{"compound": "the gas-phase ion-pair formation e⁻ + SnMe3(OPh) → SnMe2(OPh)⁺ (rearranged) + CH3⁻ + e⁻", "method": "B2GP-PLYP-D3(BJ)//ωB97X-D3(BJ)", "remark": "not checked against measurements", "0 K thermochemical limit for the reaction [eV]": 9.44}
{"compound": "unimolecular decomposition of BHFCl(g) to BFCl(g) and H(g)", "method": "ωB97M-V//ωB97X-D3(BJ)", "remark": "not checked against measurements", "ΔE_diss(0 K) [eV]": 4.57}
{"compound": "Sn at the Σ11 (113)[1-10] symmetric tilt grain boundary in fcc Rh", "system": "one solute atom per 0.84 nm²", "method": "RPBE", "remark": "only its sign in r2SCAN was checked against measurements", "Rice-Wang strengthening energy per solute atom (positive = strengthening, negative = embrittling), solute left at its as-cleaved site [eV]": -1.20}
{"compound": "bare Si(100) slab with p(2×2) dimer buckling", "system": "I atom (in I2Si; bonded to Si, and to Si of the surface; one of 2 alike) of reacted SiI4 (split into I2Si (on Si) and 2 × I (on Si)), coverage 0.85 per nm²", "method": "r²SCAN on r²SCAN+rVV10 geometries", "remark": "other products may be lower", "ground-state QTAIM charge of I [e]": -0.38, "net Bader charge of the core-ionized iodine atom, core-hole charge included [e]": 0.10, "adsorbate Bader electron gain in the core-hole state (overstates charge transfer)": 0.38}
{"compound": "Li/P co-substituted wurtzite GaN with cation-site fractions of 12.5% Li and 12.5% P", "system": "stress-free, one quasi-random Ga36Li6P6N48 cell", "method": "GGA-PBEsol", "remark": "the same calculation in r2SCAN+rVV10 missed its lab check", "high-frequency dielectric constant perpendicular to the c axis": 5.77, "high-frequency relative permittivity ε∞ along c": 5.97}
{"compound": "wurtzite GaN with Y on 4.17% of the cation sites", "system": "stress-free, one quasi-random Ga46Y2N48 cell, single domain", "method": "GGA-PBEsol", "remark": "the same calculation in r2SCAN+rVV10 missed its lab check", "d33 piezoelectric coefficient [pm/V]": 3.6, "d31 piezoelectric coefficient [pm/V]": -1.8, "d15 piezoelectric coefficient [pm/V]": -3.7, "film piezoelectric modulus d33,f under substrate clamping, along c [pm/V]": 2.53}
{"compound": "[Co(C3H5O3)(H2O)5]+ in aqueous media", "system": "octahedral, quartet, ligand bound by 1 carboxyl O, protonated at alcohol O; ligand, in any protonation state: L-lactate", "method": "B3LYP-D4/C-PCM with no outer waters", "Co–O_carboxyl bond distance [Å]": 2.073, "shortest cobalt–water bond length [Å]": 2.114, "length of the longest cobalt–water bond [Å]": 2.143}
{"compound": "porous OSG (SiCOH) with CH3/Si = 2/3 (Si27C18O45H54 cell)", "system": "one CO molecule, at one cell's bottleneck, centred 3.24 Å from the nearest atom of the undisturbed glass, closest contact C to H 2.95 Å, at the transition state", "method": "r²SCAN+rVV10", "remark": "the glass is a bond-switching model; what the saddle joins is unconfirmed; a lower path may be missing; the top is approximate, as no saddle converged", "ω_harm of the guest (highest mode, fixed host) [1/cm]": 2190, "harmonic vibrational frequency of the guest's 2nd highest mode with the glass atoms frozen [1/cm]": 50, "3rd highest harmonic vibrational wavenumber of the guest in the rigid glass [1/cm]": 40, "4th highest harmonic eigenfrequency of the guest with the glass immobilised [1/cm]": 40}
{"compound": "gas-phase reaction Al(CH3)F2 → AlF + CH3F", "method": "transition-state theory on r²SCAN-D4//PBE0-D3(BJ) with Lindemann falloff", "remark": "the same calculation in ωB97M-V missed its lab check on main-group rates; the program warned about an electronic state", "log10 of the rate constant in s⁻¹ at 300 °C in 100 Pa of N2": -25.0}
{"compound": "hexagonal gallium nitride", "system": "Ir atom occupying a Ga lattice site, net spin 1 μB at charge +1 and 2 μB at charge 0", "method": "HSE", "remark": "from an extrapolated curve; such barriers missed their lab check, and real ones can be far lower", "ΔEb for electron capture, q = +1 (classical, from potential energy curves along the configuration coordinate) [eV]": 0.21, "classical hole capture barrier at charge 0 from the configuration coordinate diagram [eV]": 0.75}
{"compound": "germanium", "space_group": "Fd-3m, #227", "system": "Ni substituting for Ge at the 30° Shockley partial, Burgers vector 1/6⟨112⟩, line along ⟨110⟩, glide plane (111), core structure: glide set, with its core atoms paired along the line, one defect per 16.1 Å of line", "method": "HSE06 on r²SCAN geometries", "remark": "not checked against measurements; an electronic state is unsure", "most stable charge state at the dislocation core with the Fermi level at mid-gap [e]": -2, "ground-state charge of the defect in bulk material away from the dislocation, EF at the middle of the band gap [e]": -1, "core-site defect level (-1/-2) above bulk Ev [eV]": 0.37, "ε(0/-1) − E_VBM in the bulk [eV]": 0.10, "ε(-1/-2) − E_VBM in the bulk [eV]": 0.40}
{"compound": "Pt3 cluster adsorbed on graphene", "system": "lowest form found, unreacted with the surface", "method": "GGA-PBEsol", "remark": "the same calculation in r2SCAN+rVV10 missed its lab check; the program warned about an electronic state", "average energy per atom needed to remove all atoms of the cluster from the surface to vacuum as free atoms [eV]": 3.46}
{"compound": "amorphous SiBCN with 8% H (modelled as Si28B24N54C8H10)", "system": "reaction Si-C + NH3 → Si-NH2 + H-C of one molecule with one Si-C bond, at one 1.81 Å bond picked as typical, with the attacked Si bonded to 2 N and 2 C, and the leaving C to 2 B and 2 Si at angles of 81°, 104° and 132° to the bond", "method": "r²SCAN on r²SCAN+rVV10 geometries", "remark": "the same calculation in r2SCAN+rVV10 missed its lab check on reaction energies; the glass is a bond-switching model; other bonds change too; this glass's gap and easiest reactions may be those of defects; the attacked bond doesn't fully break", "reaction energy relative to the gas-phase molecule and the pristine glass (negative = exothermic) [eV]": 3.16}
{"compound": "polar orthorhombic (Pca21) Hf0.5Zr0.5O2 with Al on 6.25% of the cation sites, Y on 6.25% of the cation sites and compensating vacancies on 3.12% of the O sites", "system": "stress-free, one quasi-random Hf14Zr14Al2Y2O62 cell", "method": "HSE06 on r²SCAN+rVV10 geometries", "remark": "not checked against measurements", "calculated energy band gap (counting any defect levels) [eV]": 5.11}
{"compound": "bare amorphous HfO2", "system": "etch step *HfCl + *O + HCl(g) → *HfCl-Cl + *O-H (HCl splitting its H-Cl bond; once the site has reacted with 1 HCl), 1.19 nm² cell", "method": "rev-vdW-DF2//r²SCAN+rVV10", "remark": "not checked against measurements; one patch of a glass that a learned potential made", "adsorption energy before reaction (negative if bound) [eV]": -0.51}
{"compound": "B_Ta in ε-TaN(10-11) (N termination, site depth 0.9 Å)", "system": "B relaxes off the site", "method": "BEEF-vdW on rescaled rev-vdW-DF2 geometries", "remark": "the same calculation in rev-vdW-DF2 missed its lab check on pure metals", "formation energy of substitutional B at the Ta site relative to BH3(g) − 3/2 H2(g) and Ta(s) [eV]": 0.99, "E_segr from a like site at 3.3 Å depth to this site (negative if exothermic) [eV]": -1.68}
{"compound": "individual Ni atom on a free-standing 1H-MoTe2 monolayer in which O occupies one Te site of the upper Te plane", "system": "where it lands from below", "method": "r²SCAN+rVV10", "remark": "this method missed its lab check", "out-of-plane position relative to the sheet center plane [Å]": -0.81}
{"compound": "cation-substituted wurtzite AlN with 12.5 Mg and 12.5 Hf atoms per 100 cation sites and the dopants filling neighboring c-plane layers one at a time", "system": "stress-free, Al36Mg6Hf6N48 cell, single domain", "method": "r²SCAN", "remark": "the same calculation in r2SCAN+rVV10 missed its lab check", "d33 piezoelectric coefficient [pm/V]": 5.6, "d31 piezoelectric coefficient [pm/V]": -2.3, "d15 piezoelectric coefficient [pm/V]": -5.0, "film piezoelectric modulus d33,f under substrate clamping, along c [pm/V]": 3.95}
{"compound": "non-crystalline In-Zn oxide of metal composition In:Zn = 1:1", "system": "O atom (neighbours Zn at 1.99 Å (which has 4 O), In at 2.22 Å (5 O), In at 2.24 Å (6 O), In at 2.24 Å (6 O); 2.52 Å from the defect) with the most spin in its sphere at interstitial H (charge 0; as H on metal; nearest metals Zn at 1.7 Å, Zn at 1.8 Å, In at 2.4 Å, Zn at 3.2 Å and In at 3.3 Å)", "method": "HSE06 on r²SCAN geometries", "remark": "a learned potential made the glass; the structure isn't a minimum in HSE06; this form is never the stable one in HSE06", "A_iso(¹⁷O) [MHz]": -24.9, "principal value of A(¹⁷O) with the smallest magnitude [MHz]": 4.7, "¹⁷O hyperfine principal value (intermediate in magnitude) [MHz]": 5.2, "principal ¹⁷O hyperfine coupling constant of largest magnitude [MHz]": -84.6}
{"compound": "In/Nb co-substituted Pca2₁ HfO2 (In on 3.12% of cation sites, Nb on 3.12% of cation sites)", "system": "stress-free, one quasi-random Hf30InNbO64 cell, uniform polarization reversal with the polar and spacer layers swapping roles", "method": "r²SCAN", "remark": "not checked against measurements", "polarisation switching barrier [meV per formula unit]": 55.7, "relative energy of the reversed state (initial state = 0, dopants not redistributed) [meV per formula unit]": -0.1, "half of the polarisation reversal 2P_s along the c-axis [μC/cm²]": 51.9}
{"compound": "polar Pca2₁ ZrO2 containing Ba on 3.12% of cation sites together with compensating O-site vacancies on 1.56% of O sites", "system": "(001) film at +2% biaxial strain, one quasi-random Zr31BaO63 cell", "method": "r²SCAN+rVV10", "remark": "not checked against measurements", "unit-cell dimension a [Å]": 5.397, "cell length b [Å]": 5.164, "c-axis length [Å]": 5.052}
{"compound": "tetragonal (P42/nmc) phase of ZrO2 doped with Be on 3.12% of cation sites, with 1.56% of the O sites vacant for charge compensation", "system": "clamped to the polar phase's (111) plane at -2% biaxial strain, in its own lowest orientation, one quasi-random Zr31BeO63 cell", "method": "GGA-PBEsol", "remark": "the same calculation in r2SCAN+rVV10 missed its lab check; linear only in small fields", "εr^S (static, mean)": 43.0, "strain-clamped static relative permittivity normal to the film, c axis at about 55° to the normal": 52.2, "minimum principal static dielectric constant (clamped, constant strain)": 21.1, "intermediate principal component of the static permittivity tensor (clamped)": 41.8, "largest eigenvalue of the static dielectric tensor at fixed strain": 66.2}
{"compound": "non-crystalline In-Zn oxide of metal composition In:Zn = 1:2", "system": "O atom (bonded to 1 In and 2 Zn at 1.84 to 2.05 Å), defect-free, quenched sample 1", "method": "r²SCAN with semicore states", "remark": "such values missed their lab check; a learned potential made the glass", "¹⁷O quadrupole coupling C_Q (eQV_zz/h) [MHz]": 4.78}
{"compound": "amorphous InGaZnO4 with 6.9 OH/nm²", "system": "reaction O-H* + MoO2Cl2 → O-MoOCl2(OH)*, 1.16 nm² cell", "method": "r²SCAN+rVV10", "remark": "this method missed its lab check on barriers; a lower path may exist; one patch of a glass that a learned potential made; the slab has a lower form", "ΔE‡ relative to the separated reactants [eV]": -1.23}
{"compound": "I transfer from adsorbed SiHI to the Mo/Si-terminated tetragonal MoSi2(110) surface to give SiH* and I*", "method": "harmonic transition-state theory on rev-vdW-DF2", "remark": "this method missed its lab check on barriers; the saddle is mainly another motion than the bond's breaking", "log10 of the forward rate coefficient in s⁻¹ at 200 °C": 10.4, "log10 of the forward rate coefficient in s⁻¹ at 300 °C": 10.7, "log10 of the forward rate coefficient in s⁻¹ at 400 °C": 10.9, "log10 of the reverse reaction rate per site in s⁻¹ at unit coverages and 300 °C": 6.7}
{"compound": "C–H activation step C5H6(a) → C5H5(a) + H(a) on the Al-terminated (110) facet of Al3Ta", "method": "RPBE//rev-vdW-DF2", "remark": "not checked against measurements", "reaction energy with each species adsorbed separately [eV]": -0.13}
{"compound": "non-crystalline Ga-Zn oxide of metal composition Ga:Zn = 1:5", "system": "Zn atom (bonded to 4 O; 3.67 Å from the defect) at interstitial H (charge -1; as a hydroxyl; nearest metals Zn at 2.4 Å, Zn at 2.4 Å, Zn at 2.6 Å, Zn at 2.6 Å and Zn at 3.3 Å)", "method": "LAK on r²SCAN geometries", "remark": "such values missed their lab check; a learned potential made the glass; it may ionize in a larger cell; metals trap two of the electrons, and in HSE06 such forms are almost never as stable as charge +1; includes a lasting rearrangement of the glass", "C_Q(⁶⁷Zn) [MHz]": -23.9}
{"compound": "elementary step MoO(NH2)Cl* → MoO(NH2)* + Cl* on β-Mo2N(001) (Mo/N termination)", "method": "rev-vdW-DF2", "remark": "this method puts whole depositions too far uphill", "reaction energy with each species adsorbed separately [eV]": -0.25}
{"compound": "gaseous HfCp2Me", "system": "name: bis(cyclopentadienyl)(methyl)hafnium", "method": "binary-encounter-Bethe (BEB) theory on Hartree-Fock orbitals with an ωB97M-V threshold", "remark": "not checked against measurements; Hartree-Fock's electronic state may differ from DFT's", "total electron-impact ionization cross section at 50 eV [Å²]": 28.5, "total electron-impact ionization cross section at 70 eV [Å²]": 29.7, "total electron-impact ionization cross section at 100 eV [Å²]": 28.6, "total electron-impact ionization cross section at 200 eV [Å²]": 22.4, "total electron-impact ionization cross section at 500 eV [Å²]": 13.0, "total electron-impact ionization cross section at 1000 eV [Å²]": 7.89}
{"compound": "one V atom on free-standing graphene bearing a double vacancy with 4 rim substitutions alternating between N and O", "system": "where it lands", "method": "r²SCAN+rVV10", "remark": "this method missed its lab check", "absolute out-of-plane displacement from the sheet mid-plane [Å]": 0.58}
{"compound": "clean Al(111) surface", "system": "surface Al atom (bonded to 9 Al, and to N of the adsorbate; 0.1 Å above the adsorbate-free surface's top heavy atom; one of 3 alike) beside adsorbed atomic N, coverage 0.91 per nm²", "method": "RPBE ΔSCF on r²SCAN+rVV10 geometries", "remark": "its lab check passed, but had no case like this", "Al 2p3/2 binding energy (referenced to the Fermi level, calibrated to one measured line) [eV]": 72.74, "Al 2p3/2 binding energy shift relative to the substrate peak [eV]": 0.10}
{"compound": "ZnO (space group P6_3mc) doped with 8.8×10²⁰ cm⁻³ of Sb replacing 2.08% of the Zn atoms", "system": "periodic array of neutral dopants, at the undoped r2SCAN lattice, site symmetry 3m, no spin-orbit coupling", "method": "HSE06 on r²SCAN geometries", "remark": "not checked against measurements; another form is close in energy, and other methods may prefer it", "doped-to-undoped band velocity ratio at the Fermi surface, corrected for supercell band folding": 0.92, "spectral weight of the band crossing EF after unfolding [%]": 85, "contribution of antimony orbitals to the band on the Fermi surface (FS) [%]": 4.2, "contribution of the replaced host atom to the band at the Fermi surface before doping [%]": 1.0}